Computed values

## reaction Rh(hfac)(CO)2(g) + 15/2 H2O2(g) → Rh(s) + 2 CF2O(g) + 5 CO2(g) + 7 H2O(g) + 2 HF(g), hfac: hexafluoroacetylacetonate
rev-vdW-DF2 results
remark: this method missed its lab check, putting depositions too far uphill
electronic energy change of the reaction, ΔE: -24.46 eV
Δ$_{r}$G at 200 °C, p$_{i}$ = 1 bar for every gas: -29.73 eV
Δ$_{r}$G at 300 °C, p$_{i}$ = 1 bar for every gas: -30.77 eV
Δ$_{r}$G at 400 °C, p$_{i}$ = 1 bar for every gas: -31.78 eV

## reaction Mo(acac)3(g) + 15/2 CH3CH(CH3)OH(g) → Mo(s) + 15/2 CH3C(CH3)O(g) + 2 CH3CHO(g) + 4 CO(g) + 7 CH4(g), acac: acetylacetonate
rev-vdW-DF2 results
remark: this method missed its lab check, putting depositions too far uphill
electronic energy change of the reaction, ΔE: 6.06 eV
Δ$_{r}$G at 200 °C, p$_{i}$ = 1 bar for every gas: -4.64 eV
Δ$_{r}$G at 300 °C, p$_{i}$ = 1 bar for every gas: -6.59 eV
Δ$_{r}$G at 400 °C, p$_{i}$ = 1 bar for every gas: -8.52 eV

## reaction Ru(C6H6)(chd)(g) + 12 (CH3)2NNH2(g) → Ru(s) + 12 CH3NCH2(g) + 12 HCN(g) + 19 H2(g), chd: 1,3-cyclohexadiene
optB88-vdW//rev-vdW-DF2 results
remark: this method missed its lab check, putting depositions too far uphill
electronic energy change of the reaction, ΔE: 19.49 eV
Δ$_{r}$G at 200 °C, p$_{i}$ = 1 bar for every gas: -7.22 eV
Δ$_{r}$G at 300 °C, p$_{i}$ = 1 bar for every gas: -11.61 eV
Δ$_{r}$G at 400 °C, p$_{i}$ = 1 bar for every gas: -16.07 eV

## reaction Ir(acac)(CO)2(g) + 9/2 CH3OH(g) → Ir(s) + 4 CH3CHO(g) + 7/2 HCHO(g) + H2O(g), acac: acetylacetonate
rev-vdW-DF2 results
remark: this method missed its lab check, putting depositions too far uphill
electronic energy change of the reaction, ΔE: 3.36 eV
Δ$_{r}$G at 200 °C, p$_{i}$ = 1 bar for every gas: 0.51 eV
Δ$_{r}$G at 300 °C, p$_{i}$ = 1 bar for every gas: 0.04 eV
Δ$_{r}$G at 400 °C, p$_{i}$ = 1 bar for every gas: -0.44 eV